formula & space group & system & theory & remark & result \\
\hline
V2MoO6 & P-31m & - & PBEsol & - & electronic DOS in a window of about ±0.2 eV centered on the Fermi energy 0.466 states/eV per atom; spin polarization P close to the Fermi level 36.81 %; largest local magnetic moment (spin contribution) 1.287 Bohr magnetons \\
Ba$_2$PtNiS$_6$ & Fm$\bar{3}$m & at 2 GPa & PBEsol & - & electronic DOS in a window of about ±0.2 eV centered on the Fermi energy 1.065 states/eV per atom \\
ScHfCoNi & F$\bar{4}$3m & +2.25% shear strain between [001] and [110] & TASK & - & electronic DOS in a window of about ±0.2 eV centered on the Fermi energy 0.712 states/eV per atom; average v$_F$ 4.726 10⁵ m/s \\
Sr$_2$RuAlO$_6$ & Fm$\bar{3}$m & - & WC & not the ground state & electronic DOS in a window of about ±0.2 eV centered on the Fermi energy 0.319 states/eV per atom; spin polarization P close to the Fermi level 12.07 %; largest local magnetic moment (spin contribution) 1.480 Bohr magnetons \\
ZrRu$_2$N & P4/nmm & - & PBEsol & - & electronic DOS in a window of about ±0.2 eV centered on the Fermi energy 0.972 states/eV per atom; spin polarization P close to the Fermi level 20.39 %; largest local magnetic moment (spin contribution) 0.269 Bohr magnetons \\
HfZrTiSe$_6$ & P312 & +0.5% biaxial strain in the (0001) plane & rev-vdW-DF2 & - & electronic DOS in a window of about ±0.2 eV centered on the Fermi energy 0.151 states/eV per atom; elastic strain energy 0.362 meV/atom; avg. in-plane stress (+ = tension) 0.608 GPa \\
La5SbBi4 & I4/m & +2% uniaxial strain along [001] & PBEsol & - & electronic DOS in a window of about ±0.2 eV centered on the Fermi energy 0.146 states/eV per atom; elastic strain energy 5.238 meV/atom; tension-positive uniaxial stress 2.336 GPa \\
Sr$_3$C & Cmme & on the lattice of Ba3C & rev-vdW-DF2 & - & electronic DOS in a window of about ±0.2 eV centered on the Fermi energy 1.010 states/eV per atom \\
Sc3BiO & Pm-3m & - & vdW-DF2 & - & electronic DOS in a window of about ±0.2 eV centered on the Fermi energy 1.319 states/eV per atom \\
AgSO$_4$ & I$\bar{4}$ & - & AM05 & doubtful: a missing or small moment may come from starting with too little spin, or none & electronic DOS in a window of about ±0.2 eV centered on the Fermi energy 0.604 states/eV per atom \\
Sc$_6$RuSe$_2$ & P$\bar{6}$2m & - & PBEsol & - & electronic DOS in a window of about ±0.2 eV centered on the Fermi energy 0.983 states/eV per atom \\
La$_4$NiAg$_2$Ga & R$\bar{3}$m & on the lattice of La4AuAg2Ga & r2SCAN & - & electronic DOS in a window of about ±0.2 eV centered on the Fermi energy 0.714 states/eV per atom \\
In$_2$AlNAs$_2$ & P$\bar{3}$m1 & - & HSE12 & - & electronic DOS in a window of about ±0.2 eV centered on the Fermi energy 0.230 states/eV per atom \\
Rh$_2$Pd$_2$SbAs & P4mm & - & v2-sregTM & - & electronic DOS in a window of about ±0.2 eV centered on the Fermi energy 0.160 states/eV per atom \\
Sc6RuTe2 & P-62m & -2.25% uniaxial strain along [1-100] & PBEsol & doubtful: the cells may differ in a second way, such as a distortion that only some of them made, so their differences needn't come from the stated change & electronic DOS in a window of about ±0.2 eV centered on the Fermi energy 0.992 states/eV per atom \\
Co7Al & Fm-3m & - & optB86b-vdW & - & electronic DOS in a window of about ±0.2 eV centered on the Fermi energy 1.337 states/eV per atom; spin polarization P close to the Fermi level -63.00 %; largest local magnetic moment (spin contribution) 1.407 Bohr magnetons \\
PuCoC$_2$ & Amm2 & - & PBEsol+SOC & - & electronic DOS in a window of about ±0.2 eV centered on the Fermi energy 1.415 states/eV per atom; largest local magnetic moment (spin contribution) 4.288 Bohr magnetons; max. abs. orbital moment on a single atom 2.513 Bohr magnetons \\
Mn & P6$_3$/mmc & at 10 GPa, started as P63/mmc & MS1 & - & electronic DOS in a window of about ±0.2 eV centered on the Fermi energy 1.090 states/eV per atom \\
La$_2$Cu$_3$ZnSn$_4$ & P$\bar{4}$m2 & +1.5% biaxial strain in the (001) plane & LAK & - & electronic DOS in a window of about ±0.2 eV centered on the Fermi energy 0.251 states/eV per atom \\
Nb$_6$WFe & Amm2 & - & HSE06 & - & electronic DOS in a window of about ±0.2 eV centered on the Fermi energy 0.626 states/eV per atom \\
CaMnO$_2$ & P4/mmm & - & r²SCAN-L & not the ground state & electronic DOS in a window of about ±0.2 eV centered on the Fermi energy 0.234 states/eV per atom; average v$_F$ 3.352 10⁵ m/s; spin polarization P close to the Fermi level -25.54 %; largest local magnetic moment (spin contribution) 3.230 Bohr magnetons \\
Ba$_2$TiNbO$_6$ & P4/mmm & - & N12 & - & electronic DOS in a window of about ±0.2 eV centered on the Fermi energy 0.231 states/eV per atom \\
As$_2$Sb$_2$Se$_3$Te$_3$ & Imm2 & - & OFR2 & - & electronic DOS in a window of about ±0.2 eV centered on the Fermi energy 0.526 states/eV per atom \\
Pt2Sn3 & R-3c & - & MS-PBEl & doubtful & electronic DOS in a window of about ±0.2 eV centered on the Fermi energy 0.335 states/eV per atom \\